SnInTlHgI4 (Cm) by r2SCAN+SOC -> mixing enthalpy with respect to C2/m HgTl2SnI4 and C2/m HgIn2SnI4 0.182 meV atom⁻¹